First-principles data

[r2SCAN] zinc segregated at the Ru(0001)∥TiN(001) coincidence interface, site of lowest segregation energy, one solute atom per 1.01 nm², near-coincidence match of 16:11 surface cells, in-plane rotation 4.3°, misfit accommodated by straining TiN 3.1% and -0.2% (remark: an idealized interface, with no sites tried inside the TiN): shortest Zn-Ru distance from the solute = 2.49 Å, shortest Zn-Ti distance from the solute = 2.57 Å, shortest Zn-N distance from the solute = 3.24 Å, Bader charge on the Zn solute atom = 0.05 e, Voronoi cell volume of the Zn solute = 13.6 Å3